At the r2SCAN ΔSCF on r2SCAN+rVV10 geometries level, a surface S atom (bonded to 2 H and Zn; donating an H bond to Cl, donating an H bond to S; level with the adsorbate-free surface's top heavy atom) beside reacted HCl (split into Cl (on Zn) and H (on S)) on zinc-blende ZnS(110) with mixed molecular and dissociated H₂S, one per top Zn, one third as SH and H (surface coverage 0.82 nm⁻²) (remark: its lab check passed, but had no case like this; the surface is metastable, as it has a lower form; other products may be lower) shows a S 2p3/2 core ionization energy (relative to the vacuum level of the surface with no adsorbate, calibrated using one experimental peak) of 168.66 eV, a S 2p3/2 binding energy shift relative to the substrate peak of 2.29 eV, an initial-state contribution to the substrate-referenced sulfur 2p3/2 binding-energy shift of 1.30 eV and a S 2p3/2 XPS shift due to final-state effects, measured from the substrate's own peak of 0.99 eV.

At the PBEsol ΔSCF on r2SCAN+rVV10 geometries level, an S atom (bonded to 3 O and C) of intact adsorbed MeSO3H on ZrO₂(-111) (monoclinic, hydroxylated, bridging OH at 4.5 nm⁻²) (surface coverage 0.75 nm⁻²) (remark: its lab check passed, but had no case like this; at best metastable, as a reacted form is lower; a bond of the surface opens) shows a S 2p3/2 core ionization energy (relative to the vacuum level of the surface with no adsorbate, calibrated using one experimental peak) of 173.20 eV.

According to PBEsol ΔSCF on r2SCAN+rVV10 geometries, an S atom (bonded to O and Cl, and to O of the surface; accepting an H bond from O) of intact adsorbed SOCl2 on hydroxylated monoclinic HfO2(-111), with 2.3 terminal OH and 2.3 bridging OH per nm² (coverage 0.76 per nm²) (remark: its lab check passed, but had no case like this; partly dissociated, with a bond stretched by over 18%; at best metastable, as a reacted form is lower; less sure, as electrons probably drifted into a level that the hole pulls down) has a S 2p3/2 core ionization energy (relative to the vacuum level of the surface with no adsorbate, calibrated using one experimental peak) of 171.70 eV.

At the PBEsol ΔSCF on r2SCAN+rVV10 geometries level, an S atom (in FS; bonded to F, and to 2 Ti of the surface) of reacted SF4 (split into FS (on Ti) and 3 × F (on Ti)) on clean TiN(100) surface (surface coverage 0.86 nm⁻²) (remark: its lab check passed, but had no case like this; other products may be lower) shows a BE(S 2p3/2) relative to the Fermi edge with single-line experimental calibration of 162.73 eV.